First-principles data

[MACE-MPA-0 (machine-learned potential)] tetragonal BaYMn2O6 (P4/mmm, no. 123): frequency of the lowest Γ-point optical mode (negative values denote imaginary frequencies) = -96.24 cm⁻¹
[r²SCAN] rhombohedral LuSF (R-3m, no. 166), strained +1.12% in shear between [0001] and [11-20]: frequency of the lowest Γ-point optical mode (negative values denote imaginary frequencies) = 44.99 cm⁻¹, ⟨ε∞⟩ = 4.599, mean long-wavelength refractive index = 2.144
[PET-OMat-S (machine-learned potential)] RhPt3 (Pm-3m), +2.4% biaxial strain in the (001) plane, other dimensions held: frequency of the lowest Γ-point optical mode (negative values denote imaginary frequencies) = 101.1 cm⁻¹
[Stillinger-Weber (force field)] trigonal ordered CdS0.5Se0.25Te0.25 (P3m1, no. 156), [0001] axis strained uniaxially by -1%: frequency of the lowest Γ-point optical mode (negative values denote imaginary frequencies) = 48.01 cm⁻¹